Simulation summary

CdTe, at a pressure of 1.5 GPa
functional: PBE0
calculated Eg (direct): 2.273 eV
experiment: CdTe (zinc blende, F-43m) at ambient pressure: band gap 1.5 eV

wurtzite ZnTe (P6_3mc), +1.6% axial strain in the [0001] direction
functional: PET-OMAD-S+D3(BJ) (machine-learned potential)
strain energy per atom: 1.896 meV per atom
stress along the uniaxial loading direction (positive for tension): 1.397 GPa

CaZn2P2 (P-3m1), -2% uniaxial strain along [0001]
functional: PBEsol
me*: 0.32 m₀

rhombohedral Y2ScInN4 (R-3m)
functional: PBEsol
lowest optical-branch frequency at the BZ center (negative for an imaginary mode): 93.37 cm⁻¹
average electronic part of the relative permittivity: 9.879
directionally averaged long-wavelength refractive index: 3.143

tetragonal NbCo2Al (P4/mmm)
functional: WC
electronic DOS in a window of about ±0.2 eV centered on the Fermi energy: 0.710 states/eV per atom
mean magnitude of the group velocity on the Fermi surface: 3.963 10⁵ m/s

AlB2-type TaB2 (P6/mmm), +3.6% shear strain between [1-100] and [0001]
functional: PBEsol
remark: without LO-TO splitting
highest optical phonon frequency at Γ: 816 cm⁻¹

trigonal AuCuSn2 (P-3m1)
functional: r2SCAN
remark: doubtful: it includes the strain energy of another functional's geometry
formation energy per atom: -0.08 eV per atom

trigonal Sc2AlN3 (P-3m1), +1% (10-10) biaxial strain
functional: PBE0
calculated Eg (direct): 3.760 eV

tetragonal ordered Hf0.5Ti0.5Ge (P4/mmm)
functional: r2SCAN
volume per atom: 18.7 Å3/atom

AlCu (P4/mmm)
functional: PBEsol
bulk modulus: 124 GPa

rhombohedral B2PSb (R3m), +3% axial strain along [0001] at fixed cross-section
functional: PBE+D3
calculated Eg (direct): 1.481 eV

B2 CoAl (Pm-3m), at a pressure of 9 GPa
functional: PBEsol
electronic DOS in a window of about ±0.2 eV centered on the Fermi energy: 0.365 states/eV per atom
mean magnitude of the group velocity on the Fermi surface: 3.087 10⁵ m/s
G_Hill: 136.2 GPa
Young's modulus (Voigt–Reuss–Hill average): 341.8 GPa
C11: 356.9 GPa
C12: 169.8 GPa
experiment: CoAl (B2, Pm-3m) at ambient pressure: Young's modulus 294 GPa